{"formula": "CH3CH2O/Mo(110) with 1.7 preadsorbed C6H5C2H5 per nm²", "case": "1.75 nm² cell, PhEt: ethylbenzene", "xc": "RPBE//rev-vdW-DF2", "remark": "the same calculation in rev-vdW-DF2 missed its lab check on clean surfaces; the search may have missed a lower arrangement of the layer; the clean surface's cell may differ in width", "ΔΔE_ads vs. clean surface (positive = weaker binding) [eV]": 0.36}
{"formula": "zinc-blende Si0.5Ge0.5", "case": "point defect Cr_i, an ordered alloy, charge +1, spin 5/2, about Td symmetry, nucleus: Si with 4 Ge at 2.40 Å, 6.07 Å from the atom with the most spin, mean of 12 alike", "xc": "DD-PBE0 on HSE06 geometries", "Voronoi atomic spin population ρ [electrons]": 0.006}